Computed values

With r²SCAN+U, we obtain for trigonal FeScIrO$_{6}$ (#163) a minimum iridium–oxygen bond distance d$_{min}$ of 1.93 Å, a minimum iron–oxygen bond distance d$_{min}$ of 2.04 Å and a minimum scandium–oxygen bond distance d$_{min}$ of 2.08 Å.
Calculations on monoclinic LiFeP$_{2}$O$_{7}$ (#4) (at a temperature of 600 K) with r²SCAN+U yield a third-order anharmonic force in classically sampled thermal configurations as a percent of the harmonic force of 19, a percentage contribution of four-phonon processes to the scattering of heat-carrying phonons of 23 and an off-diagonal contribution to lattice thermal conductivity in percent of 28.
With r²SCAN+rVV10, we obtain for alpha-HIO$_{3}$ a maximum phonon wavenumber of 3182 cm^-1, a highest zone-center longitudinal optical phonon frequency of 3182 cm^-1, a phonon band center of 600 cm^-1, a Debye temperature from the mean phonon frequency of 1151 K, a maximum phonon gap of 1915 cm^-1 and a phonon zero-point energy E$_{ZP}$ of 111.6 meV atom⁻¹.
With r2SCAN, we obtain for Ba2Si3O8 (P21) a frequency ω of the strongest infrared-active mode of 1101 cm^-1, an infrared intensity I$_{IR}$ of the strongest IR-active phonon of 936 km/mol, a total intensity of the IR-active modes of 8595 km/mol and a highest infrared-active longitudinal optical mode frequency of 1163 cm^-1.
Calculations on free carriers (electrons) in orthorhombic Ba$_{3}$SnO (#74) with r²SCAN+SOC (remark: The undoped crystal's own electrons and holes change the coefficient by 10 μV/K or more up to 10¹⁹ per cm³ at 300 K, up to 10²⁰ at 600 K and up to 10²⁰ at 900 K, and the second set's often at heavier doping and lower temperature too. Those values, of which some even have their sign reversed, hang on the gap, and on giving electrons and holes the same relaxation time. r2SCAN usually makes a gap too narrow. HSE06 gives these bands a gap of 0.02 eV) yield a (PF/τ)_max (300 K, abs(S) ≥ 100 μV/K) of 5.1 ×10¹⁰ W/(m K² s) and a (PF/τ)_max (600 K, abs(S) ≥ 100 μV/K) of 12 ×10¹⁰ W/(m K² s).
Calculations on orthorhombic NiCrO$_{4}$ (#63) (at a temperature of 300 K) with r²SCAN+U yield a phononic part of the thermal conductivity of 13 W/m·K, a lattice thermal conductivity κ$_{l}$ in the absence of isotopic disorder of 13 W/m·K, a polycrystalline lattice thermal conductivity (100 nm grain size) of 7.9 W/m·K, a lattice component of thermal diffusivity of 4.9 mm²/s, a volumetric heat capacity at constant volume of 2.58 MJ/(m³ K) and a heat-capacity-weighted anharmonic phonon linewidth as a percentage of frequency of 1.2.
Calculations on monoclinic AgMo(SO$_{4}$)$_{2}$ (#12) with r²SCAN+U yield a minimum sulfur–oxygen bond distance d$_{min}$ of 1.44 Å, a minimum molybdenum–oxygen bond distance d$_{min}$ of 2.10 Å and a minimum silver–oxygen bond distance d$_{min}$ of 2.40 Å.
Calculations on rhombohedral ZnIn$_{2}$SnO$_{6}$ (#146) with r2SCAN yield a minimum zinc–oxygen bond distance d$_{min}$ of 2.03 Å, a minimum tin–oxygen bond distance d$_{min}$ of 2.04 Å and a minimum indium–oxygen bond distance d$_{min}$ of 2.12 Å.
Calculations on hole carriers in tetragonal AgCd$_{2}$InS$_{4}$ (#121) with PBEsol on HSE06 bands+SOC yield a DOS effective mass including valley degeneracy at 300 K of 0.97 mₑ, an effective density of states (300 K) of 2.4 ×10¹⁹ per cm³, a modeled Seebeck coefficient at a carrier concentration of 1 × 10¹⁸ cm⁻³ and 300 K of 470 μV K⁻¹, a PF_max (model, 300 K) of 6.8 μW/(cm K²), an optical permittivity ε$_{opt}$ of 5.80 and a total dielectric constant (electronic + ionic) of 9.2.
Calculations on WSeS (P-6m2) with r2SCAN yield a refractive index n$_{⊥}$ for polarisation normal to c of 3.744 and a refractive index for polarisation parallel to the c-axis of 2.436.
Calculations on Co3O2F4 (P21/c) with r²SCAN+U yield a Co-projected mean phonon frequency of 245 cm^-1, an O-projected mean phonon frequency of 453 cm^-1 and a F-projected mean phonon frequency of 296 cm^-1.
With r²SCAN+rVV10, we obtain for hexagonal AcCl$_{3}$ (#176) (at a temperature of 600 K) a lattice thermal conductivity along the a axis of 1.1 W/m·K, a κ$_{L}$ along b of 1.1 W/m·K and a phonon thermal conductivity parallel to c of 1.9 W/m·K.